Compound & Space group & System & Theory & Remark & Result \\
\hline
Na-Sr-Cd compound Na2Sr2Cd15 & R-3m & (01-12) face & r2SCAN & perhaps lowered by a distortion & surface energy 0.6 J/m2 \\
Y-Cu-Zn compound YCu4Zn2 & I4/mmm & - & r2SCAN & - & magnetic moment 0.0 μB/atom \\
Ti3AlC (titanium aluminum carbide) & Pm-3m & - & PBEsol, harmonic & - & lowest optical phonon at Γ (negative if imaginary) by PBEsol 227 cm⁻¹; highest phonon at Γ without the LO shift by PBEsol 708 cm⁻¹; lowest phonon among the waves that double the cell (negative if imaginary) by PBEsol -20 cm⁻¹; most imaginary phonon (negative, or 0 if there is none) by PBEsol -20 cm⁻¹; top of the phonon spectrum by PBEsol 708 cm⁻¹ \\
MgNa2SiO4 & Pc & - & AMSET without the carriers' screening of phonons (r²SCAN's bands fitted to HSE06's, with spin-orbit coupling) & - & share of polar phonons in the pure crystal's scattering of holes at 900 K 85 %; ratio of the best axis's peak power factor with holes at 900 K by AMSET to the worst axis's at that doping 2.3; peak power factor with holes at 900 K by AMSET along the best axis 0.6 μW/(cm K²); conductivity with 10¹⁹ holes per cm³ at 900 K by AMSET 0.00 S/cm; mobility with 10¹⁹ holes per cm³ at 900 K by AMSET 0.0 cm²/(V s) \\
Sc3AlB4 (scandium aluminum boride) & P-6m2 & - & r2SCAN & - & shear modulus 113 GPa; Young's modulus 266 GPa \\
Sn5Te6 (tin telluride) & C2/m & - & r2SCAN & - & bulk modulus 34 GPa \\
hafnon (hafnium orthosilicate) & - & carriers: holes & HSE06 with spin-orbit coupling where it matters, at 300 K & - & density-of-states mass of the holes in HSE06 3.36 mₑ \\
In3GaTi2O10 (indium gallium titanium oxide) & P21 & gap: G0W0, wavelength: 248, period: 100, width: 30, height: 150 & r²SCAN+U with the gap of G₀W₀@r²SCAN, with independent particles & - & film's refractive index n at 248 nm 3.02; film's extinction coefficient k at 248 nm 0.54 \\
Sr-Zn-Al compound Sr3ZnAl4 & Pmmn & - & r2SCAN & - & bulk modulus 38 GPa \\
La-Ni-Ga compound La2Ni3Ga & P63/mmc & - & r2SCAN & - & calculated band gap 0.0 eV \\
Cs4O (cesium oxide) & I41/amd & (3 1 2) face & r²SCAN+rVV10 & - & surface energy 0.1 J/m2 \\
ordered Ga0.5Al0.5N & Pmc21 & - & G₀W₀@r²SCAN, before the exciton & - & calculated band gap by G0W0, before the exciton 4.86 eV \\
Sr2CaSn5 & Cmcm & - & r2SCAN & - & magnetic moment 0.0 μB/atom \\
stannite HgCu2GeTe4 & I-42m & - & r2SCAN & - & shear modulus 22 GPa; Young's modulus 59 GPa \\
ferropseudobrookite (iron dititanate) & - & temperature: 166 & Boltzmann equation in r²SCAN+U & without scattering by spins & mean lattice thermal conductivity at 166 K by the Boltzmann equation in r2SCAN+U 16.06 W/(m K); lattice thermal conductivity in its worst direction at 166 K by the Boltzmann equation in r2SCAN+U 15.72 W/(m K); ratio of the best direction's lattice thermal conductivity to the worst's at 166 K by the Boltzmann equation in r2SCAN+U 1.05 \\
CuGeAsTe & Pca21 & - & r2SCAN & - & shear modulus 31 GPa; Young's modulus 80 GPa \\